Calculated properties

| Formula | Case | Functional | Remark | Reaction energy (from the separated reactants to the adsorbed products) [eV] |
|---|---|---|---|---|
| amorphous HfO₂ surface with an OH density of 6.7 nm⁻² | reaction GaCl3 → GaCl2* + Cl*, 1.19 nm² periodic slab model | optB88-vdW//r²SCAN+rVV10 | not checked against measurements; one patch of a glass that a learned potential made; other bonds change too | -1.87 |